Computed values

Within HSE, LaAu2ZnAl2 (P-3m1) is found to have a theoretical band-gap energy of 0.0 eV. Within r²SCAN, In2Al2AsP3 (R3m) is found to have a theoretical band-gap energy of 1.3 eV. Within HSE06+D3, AsOCl (P4/nmm) (on the lattice of SbOCl) is found to have a theoretical band-gap energy of 2.3 eV. Pb3Bi2S6 (R-3m) was studied in HSE, where its theoretical band-gap energy equals 1.2 eV. Within LDA, Ti3W5 (Cmmm) is found to have a theoretical band-gap energy of 0.0 eV. Within HSE, Mg3Hg5S6Se2 (P3m1) is found to have a theoretical band-gap energy of 0.6 eV. Within HISS, AuCuBr6 (R-3) is found to have a theoretical band-gap energy of 0.9 eV. Within GGA-PBEsol, InAl2AsBi2 (P3m1) (on the lattice of InAl2AsSb2) is found to have a theoretical band-gap energy of 0.0 eV.